When an O atom (bonded to 2 Ga at 1.77 to 1.78 Å) in non-crystalline InGaZnO₄ formed by cooling at 270 kelvin per picosecond (non-defective cell, melt-quench realization 3) is calculated with r2SCAN (remark: such values missed their lab check; a learned potential made the glass), the nuclear quadrupole coupling constant C_Q of ¹⁷O is -6.83 MHz and the ηQ is 0.23.